Calculated properties

| compound | system | theory | remark | result |
|---|---|---|---|---|
| wurtzite Al0.67Sc0.33N with C on 4.17% of the anion sites and O on 4.17% of the anion sites | stress-free, one quasi-random Al32Sc16C2N44O2 cell, single domain | r2SCAN meta-GGA | not checked against measurements | piezoelectric stress coefficient e33 2.51 C/m²; piezoelectric stress coefficient e31 -0.72 C/m²; piezoelectric stress coefficient e15 -0.24 C/m²; piezoelectric stress constant e31,f of a clamped thin film -2.21 C/m² |
| wurtzite Al0.75Sc0.25N with Hf on 6.25% of the cation sites and compensating vacancies on 2.08% of the cation sites | stress-free, one quasi-random Al32Sc12Hf3N48 cell, single domain | DFT (PBEsol) | not checked against measurements | piezoelectric stress coefficient e33 2.93 C/m²; piezoelectric stress coefficient e31 -0.71 C/m²; piezoelectric stress coefficient e15 -0.22 C/m²; piezoelectric stress constant e31,f of a clamped thin film -2.64 C/m² |
| wurtzite GaN with Ca on 16.7% of the cation sites and Hf on 16.7% of the cation sites | (0001) film at -2% biaxial strain, one quasi-random Ga32Ca8Hf8N48 cell, single domain | DFT (PBEsol) | not checked against measurements | piezoelectric stress coefficient e33 0.84 C/m²; piezoelectric stress coefficient e31 -0.67 C/m²; piezoelectric stress coefficient e15 -0.44 C/m²; piezoelectric stress constant e31,f of a clamped thin film -1.05 C/m² |
| wurtzite Al0.75Sc0.25N co-doped with Mg (4.17% of cation sites) and Si (4.17% of cation sites) | zero stress, single Al32Sc12Si2Mg2N48 SQS, monodomain state | r2SCAN+rVV10 | not checked against measurements | piezoelectric stress coefficient e33 2.26 C/m²; piezoelectric stress coefficient e31 -0.71 C/m²; piezoelectric stress coefficient e15 -0.28 C/m²; piezoelectric stress constant e31,f of a clamped thin film -1.90 C/m² |
| polar o-Hf0.5Zr0.5O2 with 6.25% of the cations replaced by Sc and 1.56% of the O sites left vacant as compensation | one Hf15Zr15Sc2O63 quasi-random supercell as a single-domain (001) film, equibiaxial strain of 0%, Voigt axes set with 1 on the long axis and 3 on the polarization vector counted from the fluorite structure | DFT (PBEsol) | not checked against measurements | piezoelectric stress coefficient e33 -1.26 C/m²; piezoelectric stress coefficient e31 -1.28 C/m²; piezoelectric stress coefficient e32 -1.44 C/m²; piezoelectric stress coefficient e15 -0.20 C/m²; piezoelectric stress coefficient e24 0.70 C/m² |
| wz-AlN with a cation-site Y concentration of 8.33% | zero stress, single Al44Y4N48 SQS, monodomain state | DFT (PBEsol) | not checked against measurements | piezoelectric stress coefficient e33 1.80 C/m²; piezoelectric stress coefficient e31 -0.70 C/m²; piezoelectric stress coefficient e15 -0.36 C/m²; piezoelectric stress constant e31,f of a clamped thin film -1.39 C/m² |
| polar orthorhombic (Pca21) ZrO2 with Y on 6.25% of the cation sites and F on 3.12% of the anion sites | fully relaxed (zero stress), one Zr30Y2O62F2 SQS realization, single ferroelectric domain, Voigt axes 1 ∥ long lattice vector and 3 ∥ P counted from fluorite | DFT (PBEsol) | not checked against measurements | piezoelectric stress coefficient e33 -1.45 C/m²; piezoelectric stress coefficient e31 -1.47 C/m²; piezoelectric stress coefficient e32 -1.69 C/m²; piezoelectric stress coefficient e15 -0.25 C/m²; piezoelectric stress coefficient e24 0.75 C/m² |
| wz-AlN with a cation-site Sb concentration of 25% | zero stress, single Al36Sb12N48 SQS, monodomain state | HSE06 hybrid DFT | not checked against measurements | piezoelectric stress coefficient e33 0.27 C/m²; piezoelectric stress coefficient e31 0.24 C/m²; piezoelectric stress coefficient e15 -0.20 C/m²; piezoelectric stress constant e31,f of a clamped thin film 0.15 C/m² |
| wurtzite AlN co-doped with Ga (12.5% of cation sites) and La (12.5% of cation sites) | zero stress, single Al36Ga6La6N48 SQS, monodomain state | DFT-LDA | not checked against measurements | piezoelectric stress coefficient e33 1.64 C/m²; piezoelectric stress coefficient e31 -0.57 C/m²; piezoelectric stress coefficient e15 -0.61 C/m²; piezoelectric stress constant e31,f of a clamped thin film -1.18 C/m² |
| wurtzite AlN co-doped with Li (8.33% of cation sites) and P (8.33% of cation sites) | zero stress, single Al40Li4P4N48 SQS, monodomain state | DFT (PBEsol) | not checked against measurements | piezoelectric stress coefficient e33 1.41 C/m²; piezoelectric stress coefficient e31 -0.58 C/m²; piezoelectric stress coefficient e15 -0.31 C/m²; piezoelectric stress constant e31,f of a clamped thin film -1.10 C/m² |
| polar o-phase Hf0.5Zr0.5O2 (Pca2_1) doped with Ca on 3.12% of cation sites, with 1.56% of the O sites vacant for charge compensation and a further 3.12% vacant uncompensated | fully relaxed (zero stress), one Zr16Hf15CaO61 SQS realization, single ferroelectric domain, Voigt axes 1 ∥ long lattice vector and 3 ∥ P counted from fluorite | r2SCAN+rVV10 | not checked against measurements | piezoelectric stress coefficient e33 -1.22 C/m²; piezoelectric stress coefficient e31 -1.12 C/m²; piezoelectric stress coefficient e32 -1.37 C/m²; piezoelectric stress coefficient e15 -0.06 C/m²; piezoelectric stress coefficient e24 0.70 C/m² |
| polar o-ZrO2 with 9.38% of the cations replaced by Pb and 4.69% of the O sites left vacant as compensation | fully relaxed (zero stress), one Zr29Pb3O61 SQS realization, single ferroelectric domain, Voigt axes 1 ∥ long lattice vector and 3 ∥ P counted from fluorite | DFT-LDA | not checked against measurements | piezoelectric stress coefficient e33 -1.98 C/m²; piezoelectric stress coefficient e31 -1.19 C/m²; piezoelectric stress coefficient e32 -2.57 C/m²; piezoelectric stress coefficient e15 -0.16 C/m²; piezoelectric stress coefficient e24 0.71 C/m² |
| wz-AlN with a cation-site B concentration of 4.17% | film orientation (0001), -1% biaxial strain, single quasi-random Al46B2N48 supercell, mono-domain | DFT (PBEsol) | not checked against measurements | piezoelectric stress coefficient e33 1.36 C/m²; piezoelectric stress coefficient e31 -0.68 C/m²; piezoelectric stress coefficient e15 -0.39 C/m²; piezoelectric stress constant e31,f of a clamped thin film -1.06 C/m² |
| polar orthorhombic (Pca21) ZrO2 with Ge on 6.25% of the cation sites | one Zr30Ge2O64 quasi-random supercell as a single-domain (111) film, equibiaxial strain of +2%, Voigt axes set with 1 on the long axis and 3 on the polarization vector counted from the fluorite structure | r2SCAN meta-GGA | not checked against measurements; the polar phase is strongly distorted | piezoelectric stress coefficient e33 -2.18 C/m²; piezoelectric stress coefficient e31 -3.36 C/m²; piezoelectric stress coefficient e32 -2.56 C/m²; piezoelectric stress coefficient e15 -0.52 C/m²; piezoelectric stress coefficient e24 1.03 C/m² |
| aluminum- and scandium-doped Pca2_1 Hf0.5Zr0.5O2 with the two dopants on 3.12% and 3.12% of the cation sites respectively and 1.56% of the O sites vacant for charge compensation | fully relaxed (zero stress), one Hf15Zr15AlScO63 SQS realization, single ferroelectric domain, Voigt axes 1 ∥ long lattice vector and 3 ∥ P counted from fluorite | DFT (PBEsol) | not checked against measurements | piezoelectric stress coefficient e33 -1.41 C/m²; piezoelectric stress coefficient e31 -1.63 C/m²; piezoelectric stress coefficient e32 -1.56 C/m²; piezoelectric stress coefficient e15 -0.21 C/m²; piezoelectric stress coefficient e24 0.75 C/m² |
| wurtzite AlN co-doped with Ca (8.33% of cation sites) and Si (8.33% of cation sites) | film orientation (0001), -2% biaxial strain, single quasi-random Al40Ca4Si4N48 supercell, mono-domain | r2SCAN+rVV10 | not checked against measurements | piezoelectric stress coefficient e33 1.13 C/m²; piezoelectric stress coefficient e31 -0.62 C/m²; piezoelectric stress coefficient e15 -0.53 C/m²; piezoelectric stress constant e31,f of a clamped thin film -0.96 C/m² |
| orthorhombic Pca2₁ HfO2 | (111) layer strained biaxially by 0%, no domain walls, long axis as 1 and polarization direction as 3, fluorite taken as the nonpolar reference | DFT (PBEsol) | not checked against measurements | piezoelectric stress coefficient e33 -1.34 C/m²; piezoelectric stress coefficient e31 -1.53 C/m²; piezoelectric stress coefficient e32 -1.40 C/m²; piezoelectric stress coefficient e15 -0.23 C/m²; piezoelectric stress coefficient e24 0.68 C/m² |
| yttrium- and titanium-doped Pca2_1 Hf0.5Zr0.5O2 with the two dopants on 6.25% and 3.12% of the cation sites respectively and 1.56% of the O sites vacant for charge compensation | fully relaxed (zero stress), one Zr15Hf14Y2TiO63 SQS realization, single ferroelectric domain, Voigt axes 1 ∥ long lattice vector and 3 ∥ P counted from fluorite | r2SCAN+rVV10 | not checked against measurements | piezoelectric stress coefficient e33 -1.25 C/m²; piezoelectric stress coefficient e31 -1.41 C/m²; piezoelectric stress coefficient e32 -1.48 C/m²; piezoelectric stress coefficient e15 -0.15 C/m²; piezoelectric stress coefficient e24 0.73 C/m² |
| polar orthorhombic (Pca21) ZrO2 with Ti on 6.25% of the cation sites | one Zr30Ti2O64 quasi-random supercell as a single-domain (111) film, equibiaxial strain of 0%, Voigt axes set with 1 on the long axis and 3 on the polarization vector counted from the fluorite structure | DFT-LDA | not checked against measurements | piezoelectric stress coefficient e33 -1.96 C/m²; piezoelectric stress coefficient e31 -1.68 C/m²; piezoelectric stress coefficient e32 -2.00 C/m²; piezoelectric stress coefficient e15 -0.31 C/m²; piezoelectric stress coefficient e24 0.81 C/m² |
| wz-ZnO | biaxially strained (0%) (0001) film, monodomain state | DFT (PBEsol) | not checked against measurements | piezoelectric stress coefficient e33 1.24 C/m²; piezoelectric stress coefficient e31 -0.65 C/m²; piezoelectric stress coefficient e15 -0.50 C/m²; piezoelectric stress constant e31,f of a clamped thin film -1.28 C/m² |
| wz-Ga0.75Sc0.25N with a cation-site In concentration of 8.33% | zero stress, single Ga32Sc12In4N48 SQS, monodomain state | HSE06 hybrid DFT | not checked against measurements | piezoelectric stress coefficient e33 1.46 C/m²; piezoelectric stress coefficient e31 -0.50 C/m²; piezoelectric stress coefficient e15 -0.27 C/m²; piezoelectric stress constant e31,f of a clamped thin film -1.14 C/m² |
| wurtzite ZnO co-doped with Li (4.17% of cation sites) and Ga (4.17% of cation sites) | zero stress, single Zn44Li2Ga2O48 SQS, monodomain state | r2SCAN meta-GGA | not checked against measurements | piezoelectric stress coefficient e33 1.25 C/m²; piezoelectric stress coefficient e31 -0.63 C/m²; piezoelectric stress coefficient e15 -0.48 C/m²; piezoelectric stress constant e31,f of a clamped thin film -1.25 C/m² |
| yttrium- and cerium-doped Pca2_1 Hf0.5Zr0.5O2 with the two dopants on 6.25% and 3.12% of the cation sites respectively and 1.56% of the O sites vacant for charge compensation | fully relaxed (zero stress), one Zr15Hf14Y2CeO63 SQS realization, single ferroelectric domain, Voigt axes 1 ∥ long lattice vector and 3 ∥ P counted from fluorite | DFT (PBEsol) | not checked against measurements | piezoelectric stress coefficient e33 -1.29 C/m²; piezoelectric stress coefficient e31 -1.10 C/m²; piezoelectric stress coefficient e32 -1.49 C/m²; piezoelectric stress coefficient e15 -0.13 C/m²; piezoelectric stress coefficient e24 0.70 C/m² |
| polar o-Hf0.5Zr0.5O2 with 6.25% of the cations replaced by Ca and 3.12% of the O sites left vacant as compensation | one Hf15Zr15Ca2O62 quasi-random supercell as a single-domain (111) film, equibiaxial strain of 0%, Voigt axes set with 1 on the long axis and 3 on the polarization vector counted from the fluorite structure | r2SCAN+rVV10 | not checked against measurements | piezoelectric stress coefficient e33 -1.16 C/m²; piezoelectric stress coefficient e31 -0.87 C/m²; piezoelectric stress coefficient e32 -1.54 C/m²; piezoelectric stress coefficient e15 -0.13 C/m²; piezoelectric stress coefficient e24 0.61 C/m² |